Relaxed structures from a DFT study of a Si vacancy near the interface of SiO2 on relaxed Si0.75Ge0.25(001)

They can include metastable forms and reference structures, such as a clean host or a free molecule. Learned potentials proposed many of the starting structures, and made any amorphous part.

A periodic cell (Ge24H4O72Si111, charge -1, net moment 1 μB), relaxed in r2SCAN:
211
Lattice="10.9898 0 0 0 10.9898 0 0.0872 0.6446 30.3031" pbc="T T T"
O 10.615 5.224 0.137
H 2.714 8.318 0.071
O 10.899 0.342 0.33
O 3.5 10.945 0.38
O 5.27 9.104 0.477
Ge 6.622 1.149 0.598
Ge 1.726 7.281 0.591
Si 4.697 4.678 0.724
Si 6.564 6.247 0.749
Si 0.939 1.514 0.846
Si 9.859 10.159 0.825
Si 9.489 4.341 0.911
Si 2.733 0.388 1.807
Si 5.764 8.203 1.77
Si 2.885 5.66 1.931
Si 5.608 2.877 1.957
Si 0.103 8.464 1.962
Si 8.2 0.13 2.13
Si 10.803 2.94 2.209
Si 8.196 5.637 2.284
Si 1.54 9.807 3.247
Si 4.156 1.58 3.279
Si 1.433 4.301 3.294
Si 4.227 7.062 3.287
Si 9.67 7.119 3.363
Si 6.93 9.591 3.372
Si 9.509 1.527 3.521
Si 6.927 4.132 3.505
Ge 0.057 0.108 4.68
Ge 5.516 0.119 4.657
Si 2.813 2.942 4.669
Ge 0.045 5.676 4.697
Si 2.866 8.442 4.655
Ge 5.506 5.595 4.759
Si 8.311 8.328 4.846
Si 8.268 2.89 4.936
Ge 1.478 1.528 6.053
Ge 1.448 7.095 6.069
Si 4.187 9.744 6.095
Si 9.655 9.77 6.13
Ge 6.809 1.56 6.23
Si 4.126 4.243 6.158
Si 9.699 4.289 6.173
Ge 6.976 6.826 6.298
Si 0.118 2.912 7.43
Si 8.294 0.172 7.475
Si 2.786 5.682 7.453
Si 0.04 8.431 7.48
Si 5.555 8.386 7.475
Si 2.827 11.126 7.452
Si 5.53 3.055 7.658
Si 8.377 5.368 7.816
Si 4.122 1.581 8.786
Si 9.635 1.649 8.751
Si 1.436 4.302 8.808
Si 4.145 7.051 8.812
Si 9.67 7.051 8.832
Si 1.416 9.81 8.804
Si 6.926 9.784 8.805
Si 8.302 3.328 9.8
Ge 5.551 5.483 9.992
Ge 5.55 0.235 10.151
Ge 10.992 0.229 10.175
Si 2.796 2.953 10.17
Ge 0.077 5.698 10.198
Si 8.268 8.424 10.157
Si 2.821 8.473 10.18
Ge 6.983 1.825 11.373
Si 4.118 4.345 11.534
Si 9.623 4.331 11.512
Ge 6.848 7.008 11.477
Si 4.186 9.836 11.547
Si 9.591 9.818 11.51
Ge 1.427 1.627 11.591
Ge 1.456 7.097 11.59
Si 8.297 0.299 12.824
Si 10.998 3.01 12.947
Si 5.545 3.063 12.878
Si 8.264 5.694 12.879
Si 5.501 8.431 12.908
Si 10.948 8.451 12.859
Si 2.851 11.211 12.915
Si 2.779 5.652 12.966
Si 1.368 9.818 14.107
Si 4.261 1.646 14.235
Si 9.625 7.03 14.236
Si 6.957 9.823 14.168
Si 9.633 1.637 14.268
Si 6.867 4.44 14.305
Si 4.083 7.085 14.28
Si 1.41 4.319 14.383
Si 2.63 8.448 15.533
Si 8.265 3.048 15.587
Si 8.317 8.458 15.571
Ge 0.059 11.185 15.586
Ge 5.667 11.206 15.597
Si 2.816 2.872 15.687
Ge 5.469 5.847 15.756
Ge 11.021 5.771 15.769
Ge 3.737 10.185 16.654
Si 2 0.863 16.79
Si 10.101 9.385 16.802
Si 0.857 7.737 16.94
Si 7.098 1.605 16.967
Si 4.191 4.269 17.036
Ge 9.723 4.175 17.131
Si 6.883 7.311 17.084
H 10.735 3.12 17.599
O 8.326 1.002 17.916
O 7.548 6.205 18.074
O 6.301 8.443 18.147
H 3.932 9.797 18.11
Si 5.448 2.65 18.223
O 3.271 5.085 18.178
O 9.704 9.796 18.363
O 1.826 0.705 18.461
O 4.325 1.525 18.65
O 1.084 7.625 18.598
Si 8.716 5.452 18.889
Si 8.818 10.959 19.052
O 0.857 5.132 19.292
Si 2.884 1.523 19.379
O 2.214 2.973 19.383
Si 2.348 4.548 19.396
O 9.742 6.598 19.444
O 6.049 3.164 19.645
Si 0.354 6.629 19.643
Si 6.444 9.081 19.627
O 7.469 10.323 19.685
O 9.707 0.713 20.206
O 8.039 4.763 20.205
O 4.99 9.6 20.161
Si 6.598 4.225 20.709
O 6.968 7.993 20.73
O 2.945 4.929 20.843
O 5.515 5.418 20.838
O 3.135 1.066 20.901
O 3.769 7.392 20.866
O 0.746 6.933 21.181
Si 4.087 5.9 21.398
Si 4.179 8.87 21.367
Si 10.267 11.318 21.679
O 2.861 9.666 21.831
O 0.862 0.512 21.941
O 9.973 9.742 21.865
O 6.763 3.457 22.116
Si 2.445 11.218 22.09
Si 6.727 8.036 22.337
O 5.253 8.685 22.593
Si 0.424 6.653 22.735
O 9.465 1.152 22.812
O 6.862 6.546 22.925
O 4.025 5.859 23.009
O 10.921 5.158 23.127
O 10.102 7.498 23.117
O 7.821 8.938 23.093
Si 9.429 8.941 23.146
O 3.001 0.613 23.558
Si 6.357 3.099 23.634
O 1.736 6.999 23.629
O 5.018 2.219 23.733
Si 9.081 1.847 24.219
Si 3.085 6.333 24.242
O 7.518 2.189 24.262
O 9.941 3.181 24.388
Si 10.041 4.775 24.44
Si 7.035 5.875 24.388
O 6.189 4.494 24.45
O 8.588 5.48 24.538
O 9.854 9.559 24.542
Si 3.946 1.396 24.617
O 2.765 5.044 25.146
O 3.883 7.407 25.149
O 3.03 2.46 25.407
O 9.365 0.915 25.5
O 6.483 6.943 25.485
O 4.652 11.436 25.739
O 10.824 5.203 25.78
Si 10.05 10.487 25.81
O 0.655 10.645 26.011
Si 3.15 3.869 26.175
Si 5.122 7.519 26.197
O 5.223 9.062 26.677
O 4.602 4.067 26.853
Si 4.492 10.466 27.049
O 9.397 9.815 27.131
O 2.905 10.252 27.288
O 2.158 3.873 27.423
Si 10.569 5.13 27.369
Si 1.425 10.848 27.419
O 4.864 6.599 27.502
O 9.073 5.649 27.72
O 1.351 1.418 27.767
O 10.706 3.599 27.935
Si 5.138 5.075 28
O 0.671 6.13 28.045
O 6.706 4.708 28.115
Si 1.167 2.932 28.259
O 0.62 10.004 28.539
O 5.066 11.061 28.46
Si 10.053 9.516 28.582
Si 7.945 5.425 28.855
O 10.1 7.966 28.98
O 4.435 4.91 29.448
Si 0.317 6.95 29.407
O 7.373 6.803 29.53
H 7.475 2.297 29.685
O 9.234 10.302 29.726
O 1.521 2.994 29.823
O 8.553 4.462 30.023
Si 5.067 11.197 30.109

A periodic cell (Ge24H4O72Si111), relaxed in r2SCAN:
211
Lattice="10.9898 0 0 0 10.9898 0 0.0872 0.6446 30.3031" pbc="T T T"
H 2.714 8.336 0.081
O 10.618 5.244 0.17
O 10.899 0.363 0.327
O 3.496 10.949 0.408
O 5.269 9.115 0.454
Ge 6.586 1.199 0.584
Ge 1.708 7.311 0.588
Si 4.674 4.701 0.727
Si 6.552 6.259 0.75
Si 0.94 1.532 0.845
Si 9.849 10.186 0.81
Si 9.485 4.359 0.925
Si 2.72 0.399 1.823
Si 5.756 8.226 1.752
Si 2.861 5.689 1.927
Si 5.563 2.902 1.975
Si 0.091 8.494 1.965
Si 8.195 0.198 2.086
Si 10.81 2.957 2.216
Si 8.185 5.656 2.293
Si 4.112 1.607 3.311
Si 1.425 4.324 3.305
Si 4.204 7.089 3.272
Si 6.923 9.663 3.306
Si 1.528 9.824 3.27
Si 9.664 7.144 3.361
Si 9.531 1.536 3.525
Si 6.913 4.144 3.501
Ge 5.488 0.12 4.635
Ge 0.077 0.133 4.732
Si 2.757 2.955 4.724
Ge 5.49 5.627 4.726
Ge 0.031 5.685 4.706
Si 2.853 8.454 4.671
Si 8.317 8.453 4.765
Si 8.263 2.889 4.914
Si 4.113 4.272 6.144
Ge 6.93 7.034 6.118
Ge 1.447 7.091 6.083
Si 4.149 9.794 6.109
Ge 6.857 1.481 6.177
Ge 1.418 1.573 6.195
Si 9.665 4.293 6.161
Si 9.664 9.794 6.16
Si 5.494 2.909 7.529
Si 8.304 5.647 7.509
Si 2.768 5.661 7.479
Si 0.05 8.434 7.497
Si 5.518 8.44 7.462
Si 8.281 11.132 7.545
Si 2.874 0.177 7.557
Si 10.947 2.92 7.586
Si 1.437 4.254 8.836
Si 6.888 4.293 8.848
Si 9.675 7.024 8.823
Si 4.112 7.097 8.787
Si 1.43 9.809 8.844
Si 6.916 9.745 8.855
Si 4.285 1.518 8.991
Si 9.493 1.571 8.986
Ge 5.483 5.717 10.14
Si 8.296 8.378 10.149
Si 2.838 2.924 10.2
Ge 0.034 5.615 10.195
Si 2.798 8.444 10.197
Ge 11.011 11.18 10.221
Ge 8.013 2.94 10.522
Ge 5.805 11.144 10.472
Si 4.182 4.303 11.544
Si 9.605 9.749 11.513
Ge 1.457 1.599 11.626
Si 9.642 4.305 11.636
Ge 1.44 7.02 11.569
Ge 6.911 7.058 11.588
Si 4.199 9.757 11.569
Si 5.8 3.048 12.722
Si 8.127 11.095 12.758
Si 10.981 8.408 12.887
Si 2.909 11.179 12.915
Si 11.015 2.96 12.998
Si 2.792 5.588 12.976
Si 8.322 5.707 12.958
Si 5.471 8.376 12.983
Si 4.425 1.618 14.116
Si 1.405 9.795 14.104
Si 9.528 1.565 14.174
Si 6.943 9.713 14.245
Si 6.913 4.425 14.315
Si 4.066 7.016 14.316
Si 9.684 7.019 14.302
Si 1.449 4.254 14.405
Si 2.64 8.417 15.547
Ge 11.021 11.147 15.529
Si 2.936 2.83 15.606
Si 8.286 3.009 15.583
Si 8.351 8.405 15.642
Ge 5.702 11.187 15.606
Ge 0.085 5.723 15.807
Ge 5.488 5.802 15.764
Ge 3.753 10.171 16.631
Si 2.014 0.853 16.713
Si 10.128 9.371 16.831
Si 7.119 1.587 16.983
Si 4.228 4.224 17.037
Si 0.878 7.715 16.968
Ge 9.757 4.118 17.14
Si 6.897 7.254 17.12
H 10.763 3.058 17.604
O 8.358 0.985 17.91
O 3.262 5.056 18.123
O 7.542 6.118 18.085
H 3.949 9.816 18.095
O 6.305 8.381 18.174
Si 5.465 2.616 18.252
O 1.829 0.712 18.38
O 9.759 9.804 18.386
O 4.335 1.486 18.637
O 1.099 7.607 18.62
Si 8.731 5.394 18.901
Si 8.838 10.95 19.062
Si 2.878 1.496 19.341
O 2.231 2.955 19.343
O 0.87 5.109 19.275
Si 2.362 4.529 19.367
O 9.75 6.558 19.427
Si 6.455 9.056 19.641
O 6.051 3.124 19.678
Si 0.361 6.597 19.652
O 7.48 10.298 19.655
O 9.698 0.719 20.222
O 8.062 4.706 20.217
O 5.002 9.584 20.164
Si 6.609 4.199 20.728
O 2.978 4.911 20.801
O 5.54 5.408 20.828
O 6.989 7.99 20.756
O 3.096 1.025 20.86
O 3.785 7.378 20.861
O 0.747 6.891 21.187
Si 4.106 5.884 21.385
Si 4.185 8.857 21.371
Si 10.252 11.312 21.697
O 2.861 9.647 21.83
O 9.938 9.739 21.865
O 0.848 0.487 21.956
O 6.761 3.453 22.144
Si 2.433 11.197 22.079
Si 6.729 8.027 22.362
O 5.253 8.678 22.6
Si 0.425 6.633 22.747
O 9.456 1.156 22.825
O 6.852 6.534 22.944
O 4.023 5.831 22.994
O 10.919 5.143 23.146
O 10.107 7.489 23.111
O 7.82 8.92 23.135
Si 9.429 8.929 23.156
O 3.003 0.616 23.535
O 1.742 6.981 23.631
Si 6.35 3.099 23.663
O 5.005 2.229 23.752
Si 9.069 1.841 24.236
Si 3.096 6.314 24.234
O 7.506 2.183 24.286
O 9.931 3.173 24.419
Si 7.037 5.873 24.41
O 6.189 4.493 24.48
Si 10.038 4.766 24.459
O 9.887 9.551 24.54
Si 3.932 1.387 24.616
O 8.591 5.481 24.555
O 2.78 5.026 25.142
O 3.897 7.391 25.137
O 3.013 2.438 25.422
O 9.35 0.899 25.509
O 6.492 6.944 25.508
O 4.633 11.414 25.73
O 10.825 5.197 25.798
Si 10.052 10.48 25.811
O 0.653 10.662 26.027
Si 3.145 3.853 26.177
Si 5.119 7.511 26.202
O 5.208 9.051 26.696
O 4.593 4.04 26.874
Si 4.478 10.46 27.049
O 9.395 9.797 27.127
O 2.896 10.246 27.309
O 2.142 3.877 27.418
Si 10.563 5.127 27.384
Si 1.419 10.85 27.436
O 4.85 6.584 27.502
O 9.067 5.648 27.734
O 1.352 1.416 27.805
O 10.699 3.601 27.963
Si 5.126 5.064 28.005
O 6.695 4.705 28.137
O 0.659 6.133 28.066
Si 1.165 2.938 28.269
O 0.609 9.999 28.55
O 5.049 11.082 28.456
Si 10.041 9.515 28.581
Si 7.936 5.428 28.864
O 10.076 7.97 29.004
Si 0.301 6.961 29.418
O 4.423 4.914 29.46
O 7.362 6.808 29.539
H 7.386 2.393 29.662
O 9.225 10.317 29.719
O 1.532 3.016 29.835
O 8.549 4.478 30.043
Si 5.053 11.213 30.1

A periodic cell (Ge24H4O72Si111), relaxed in r2SCAN:
211
Lattice="10.9898 0 0 0 10.9898 0 0.0872 0.6446 30.3031" pbc="T T T"
H 2.724 8.344 0.073
O 10.622 5.256 0.157
O 10.948 0.355 0.329
O 5.306 9.104 0.427
O 3.514 10.924 0.445
Ge 6.568 1.212 0.585
Ge 1.711 7.324 0.578
Si 4.684 4.702 0.731
Si 6.574 6.249 0.759
Si 9.866 10.2 0.798
Si 0.978 1.53 0.853
Si 9.505 4.353 0.915
Si 5.775 8.228 1.741
Si 2.749 0.395 1.859
Si 2.864 5.695 1.909
Si 5.549 2.901 2.003
Si 0.094 8.505 1.958
Si 8.202 0.224 2.059
Si 10.829 2.954 2.205
Si 8.204 5.63 2.299
Si 4.207 7.102 3.241
Si 1.445 4.317 3.29
Si 9.679 7.138 3.346
Si 6.941 9.684 3.288
Si 1.519 9.839 3.28
Si 4.131 1.6 3.381
Si 9.525 1.551 3.509
Si 6.92 4.128 3.516
Si 2.867 8.467 4.646
Ge 0.043 0.148 4.73
Ge 5.576 0.13 4.704
Ge 5.487 5.636 4.691
Ge 0.061 5.684 4.68
Si 8.323 8.46 4.73
Si 2.718 2.95 4.762
Si 8.294 2.899 4.941
Ge 1.496 7.063 6.044
Si 4.143 4.262 6.116
Ge 6.907 7.074 6.059
Si 4.139 9.816 6.091
Si 9.679 4.342 6.164
Si 9.68 9.757 6.153
Ge 7.039 1.449 6.314
Ge 1.258 1.625 6.251
Si 8.284 5.722 7.444
Si 0.076 8.374 7.441
Si 5.51 8.447 7.432
Si 2.77 0.194 7.463
Si 5.538 2.901 7.487
Si 2.812 5.66 7.456
Si 10.798 3.015 7.762
Si 8.529 11.062 7.751
Si 4.142 1.56 8.822
Si 1.426 4.328 8.814
Si 6.978 4.281 8.762
Si 4.158 7.065 8.773
Si 9.653 7.061 8.818
Si 6.93 9.732 8.805
Si 1.411 9.769 8.774
Si 8.614 2.982 9.906
Ge 10.745 11.118 9.919
Si 2.772 2.936 10.149
Ge 5.521 5.632 10.152
Ge 0.061 5.697 10.195
Si 2.825 8.447 10.178
Si 8.243 8.378 10.18
Ge 5.583 11.175 10.159
Ge 1.295 1.556 11.428
Ge 7.131 1.625 11.411
Si 4.147 4.257 11.539
Si 9.682 4.291 11.548
Si 9.6 9.74 11.508
Si 4.19 9.803 11.541
Ge 6.884 7.026 11.585
Ge 1.478 7.055 11.585
Si 5.636 2.986 12.834
Si 2.788 11.177 12.826
Si 0.047 2.955 12.944
Si 8.283 5.632 12.905
Si 10.987 8.403 12.86
Si 8.347 11.158 12.902
Si 2.811 5.594 12.957
Si 5.497 8.425 12.954
Si 1.379 9.79 14.105
Si 4.266 1.587 14.158
Si 9.661 6.975 14.243
Si 6.979 9.753 14.232
Si 9.669 1.585 14.282
Si 6.89 4.377 14.315
Si 4.091 7.039 14.284
Si 1.453 4.252 14.378
Si 2.648 8.416 15.527
Si 8.302 3.002 15.593
Si 8.347 8.383 15.601
Ge 0.088 11.146 15.605
Ge 5.667 11.18 15.581
Si 2.868 2.816 15.662
Ge 0.074 5.712 15.768
Ge 5.489 5.8 15.75
Ge 3.766 10.14 16.655
Si 2.037 0.816 16.794
Si 10.129 9.338 16.813
Si 0.886 7.691 16.938
Si 7.114 1.572 16.962
Si 4.218 4.222 17.027
Ge 9.756 4.128 17.143
Si 6.906 7.25 17.105
H 10.766 3.066 17.596
O 8.344 0.934 17.878
O 3.278 5.05 18.139
O 7.551 6.121 18.077
H 3.974 9.746 18.105
Si 5.477 2.619 18.235
O 6.325 8.384 18.157
O 9.732 9.75 18.369
O 1.863 0.673 18.46
O 1.114 7.585 18.592
O 4.358 1.489 18.652
Si 8.741 5.406 18.901
Si 8.837 10.919 19.044
O 0.878 5.098 19.279
Si 2.915 1.496 19.383
O 2.247 2.947 19.358
Si 2.372 4.522 19.378
O 9.764 6.567 19.421
O 6.074 3.152 19.646
Si 0.376 6.594 19.641
Si 6.462 9.045 19.633
O 7.484 10.29 19.668
O 9.717 0.695 20.185
O 8.072 4.728 20.222
O 5.008 9.573 20.154
Si 6.617 4.213 20.717
O 6.992 7.973 20.744
O 2.982 4.91 20.814
O 5.543 5.417 20.824
O 3.157 1.054 20.907
O 3.782 7.38 20.87
O 0.763 6.894 21.176
Si 4.111 5.887 21.39
Si 4.196 8.858 21.371
Si 10.275 11.308 21.666
O 2.878 9.657 21.832
O 9.977 9.733 21.849
O 0.872 0.5 21.921
O 6.755 3.453 22.126
Si 2.454 11.207 22.092
Si 6.746 8.025 22.352
O 5.271 8.678 22.594
Si 0.443 6.636 22.737
O 9.473 1.15 22.792
O 6.872 6.536 22.943
O 4.04 5.835 23
O 10.939 5.147 23.143
O 10.122 7.488 23.1
O 7.842 8.926 23.106
Si 9.451 8.931 23.138
O 2.998 0.611 23.561
Si 6.356 3.096 23.646
O 1.759 6.987 23.623
O 5.007 2.232 23.747
Si 9.077 1.837 24.201
O 7.513 2.169 24.25
Si 3.108 6.32 24.236
O 9.934 3.172 24.384
Si 7.054 5.872 24.408
O 6.212 4.488 24.472
Si 10.053 4.763 24.452
O 9.906 9.554 24.523
Si 3.941 1.392 24.623
O 8.61 5.487 24.557
O 2.789 5.033 25.144
O 3.908 7.396 25.141
O 3.026 2.446 25.43
O 9.358 0.901 25.48
O 6.503 6.941 25.505
O 4.654 11.424 25.734
O 10.841 5.169 25.798
Si 10.064 10.488 25.792
O 0.663 10.679 26.012
Si 3.16 3.862 26.18
Si 5.134 7.515 26.203
O 5.225 9.056 26.696
O 4.611 4.051 26.869
Si 4.49 10.464 27.047
O 9.406 9.808 27.11
O 2.905 10.244 27.289
O 2.163 3.887 27.426
Si 10.583 5.123 27.385
Si 1.433 10.857 27.422
O 4.867 6.591 27.507
O 9.086 5.645 27.732
O 1.374 1.421 27.801
O 10.726 3.606 27.986
Si 5.146 5.069 28.005
O 6.715 4.708 28.127
O 0.67 6.147 28.055
Si 1.194 2.94 28.278
O 0.622 10.002 28.531
O 5.043 11.089 28.459
Si 10.052 9.529 28.565
Si 7.955 5.424 28.862
O 10.079 7.984 28.991
Si 0.304 6.975 29.405
O 4.45 4.909 29.461
O 7.383 6.798 29.547
H 7.331 2.441 29.659
O 9.245 10.342 29.701
O 1.579 3.006 29.841
O 8.568 4.467 30.036
Si 5.062 11.209 30.103

A periodic cell (Ge24H4O72Si111), relaxed in r2SCAN:
211
Lattice="10.9898 0 0 0 10.9898 0 0.0872 0.6446 30.3031" pbc="T T T"
H 2.716 8.354 0.075
O 10.625 5.253 0.156
O 10.894 0.373 0.342
O 3.495 10.987 0.38
O 5.26 9.148 0.495
Ge 6.613 1.188 0.588
Ge 1.721 7.316 0.579
Si 4.688 4.716 0.721
Si 6.555 6.29 0.747
Si 0.93 1.55 0.847
Si 9.85 10.188 0.82
Si 9.485 4.378 0.913
Si 2.731 0.426 1.805
Si 5.753 8.251 1.783
Si 2.875 5.697 1.924
Si 5.605 2.916 1.951
Si 0.099 8.496 1.952
Si 8.19 0.172 2.121
Si 10.788 2.971 2.217
Si 8.187 5.678 2.281
Si 1.532 9.842 3.238
Si 4.154 1.624 3.28
Si 1.421 4.339 3.286
Si 4.214 7.095 3.282
Si 9.659 7.161 3.351
Si 6.92 9.664 3.393
Si 9.493 1.557 3.527
Si 6.92 4.169 3.498
Si 2.861 8.482 4.644
Ge 0.046 0.137 4.676
Ge 5.508 0.206 4.709
Si 2.791 2.966 4.659
Ge 5.502 5.636 4.747
Ge 0.032 5.716 4.682
Si 8.31 8.381 4.832
Si 8.261 2.941 4.939
Ge 1.419 7.148 6.043
Ge 1.463 1.553 6.051
Si 4.077 4.31 6.129
Si 4.182 9.777 6.092
Si 9.637 9.816 6.132
Si 9.701 4.322 6.169
Ge 6.823 1.68 6.317
Ge 6.98 6.875 6.265
Si 0.105 2.928 7.433
Si 2.726 5.719 7.426
Si 2.816 11.143 7.443
Si 8.283 0.206 7.504
Si 5.554 8.408 7.456
Si 0.029 8.466 7.472
Si 5.394 3.158 7.721
Si 8.38 5.436 7.776
Si 4.091 1.573 8.826
Si 9.678 1.621 8.774
Si 1.429 4.306 8.808
Si 4.134 7.045 8.754
Si 9.685 7.066 8.827
Si 1.44 9.796 8.802
Si 6.921 9.787 8.805
Si 8.385 3.234 9.923
Ge 5.469 5.375 9.881
Si 8.264 8.409 10.143
Ge 5.553 0.226 10.161
Si 2.746 2.923 10.187
Ge 0.073 5.692 10.199
Si 2.837 8.442 10.18
Ge 11.014 11.172 10.191
Ge 6.996 1.775 11.412
Ge 6.869 6.903 11.392
Si 4.113 4.272 11.528
Si 4.2 9.802 11.542
Si 9.597 9.779 11.516
Ge 1.423 1.577 11.619
Si 9.68 4.309 11.561
Ge 1.468 7.073 11.588
Si 8.317 11.242 12.843
Si 5.557 3.026 12.891
Si 8.273 5.655 12.878
Si 5.513 8.353 12.857
Si 10.959 8.419 12.864
Si 2.868 11.169 12.924
Si 0.038 2.968 12.983
Si 2.796 5.625 12.955
Si 1.376 9.787 14.113
Si 6.971 9.754 14.147
Si 4.274 1.603 14.241
Si 9.635 6.996 14.235
Si 9.642 1.604 14.288
Si 6.875 4.412 14.311
Si 4.099 7.049 14.271
Si 1.442 4.281 14.394
Si 2.642 8.413 15.526
Si 8.271 3.018 15.592
Si 8.332 8.42 15.574
Ge 5.68 11.148 15.583
Ge 0.074 11.153 15.597
Si 2.842 2.835 15.697
Ge 11.033 5.731 15.767
Ge 5.48 5.819 15.757
Ge 3.749 10.145 16.654
Si 2.018 0.83 16.8
Si 10.112 9.353 16.808
Si 0.868 7.702 16.935
Si 7.108 1.56 16.959
Si 4.211 4.24 17.042
Ge 9.733 4.139 17.139
Si 6.891 7.283 17.09
H 10.744 3.077 17.591
O 8.349 0.965 17.89
O 7.555 6.163 18.059
O 6.314 8.414 18.148
H 3.954 9.752 18.106
Si 5.465 2.615 18.228
O 3.282 5.065 18.165
O 9.715 9.764 18.365
O 1.846 0.676 18.465
O 4.34 1.492 18.646
O 1.099 7.595 18.587
Si 8.724 5.427 18.892
Si 8.83 10.935 19.048
O 0.865 5.106 19.273
Si 2.9 1.501 19.385
O 2.235 2.953 19.36
Si 2.359 4.529 19.387
O 9.752 6.577 19.423
O 6.076 3.14 19.638
Si 0.363 6.601 19.637
Si 6.45 9.064 19.628
O 7.471 10.309 19.668
O 9.712 0.7 20.195
O 8.047 4.747 20.208
O 4.994 9.584 20.15
Si 6.602 4.212 20.708
O 6.979 7.985 20.733
O 2.951 4.917 20.831
O 5.516 5.404 20.814
O 3.151 1.061 20.908
O 3.773 7.383 20.864
O 0.751 6.904 21.171
Si 4.093 5.889 21.391
Si 4.184 8.862 21.365
Si 10.27 11.319 21.677
O 2.867 9.662 21.828
O 0.868 0.509 21.924
O 9.969 9.748 21.87
O 6.749 3.453 22.118
Si 2.449 11.212 22.092
Si 6.733 8.03 22.341
O 5.26 8.684 22.588
Si 0.427 6.639 22.73
O 9.476 1.172 22.8
O 6.854 6.538 22.924
O 4.031 5.844 23
O 10.918 5.149 23.13
O 10.11 7.494 23.099
O 7.827 8.927 23.102
Si 9.436 8.935 23.149
O 2.994 0.612 23.562
Si 6.349 3.099 23.64
O 1.742 6.988 23.616
O 5.003 2.23 23.741
Si 9.075 1.849 24.212
Si 3.091 6.325 24.232
O 7.51 2.18 24.251
O 9.927 3.185 24.409
Si 10.035 4.778 24.445
Si 7.033 5.877 24.392
O 6.194 4.492 24.46
O 8.588 5.493 24.541
O 9.872 9.542 24.547
Si 3.935 1.398 24.622
O 2.773 5.04 25.142
O 3.884 7.408 25.134
O 3.018 2.454 25.423
O 9.355 0.904 25.484
O 6.48 6.949 25.487
O 4.646 11.437 25.739
O 10.82 5.215 25.783
Si 10.05 10.487 25.806
O 0.652 10.664 26.021
Si 3.145 3.869 26.178
Si 5.115 7.525 26.19
O 5.208 9.065 26.683
O 4.594 4.062 26.868
Si 4.484 10.474 27.05
O 9.393 9.821 27.131
O 2.899 10.274 27.308
O 2.145 3.89 27.422
Si 10.558 5.151 27.369
Si 1.417 10.867 27.431
O 4.85 6.605 27.495
O 9.065 5.678 27.724
O 1.335 1.435 27.793
O 10.692 3.624 27.946
Si 5.127 5.086 27.999
O 0.658 6.154 28.049
O 6.696 4.729 28.13
Si 1.153 2.955 28.262
O 0.611 10.019 28.549
O 5.065 11.075 28.46
Si 10.043 9.535 28.584
Si 7.935 5.457 28.855
O 10.084 7.989 29.004
Si 0.308 6.975 29.408
O 4.426 4.936 29.454
O 7.361 6.837 29.533
H 7.474 2.343 29.685
O 9.225 10.332 29.725
O 1.507 3.033 29.831
O 8.546 4.502 30.032
Si 5.059 11.231 30.101
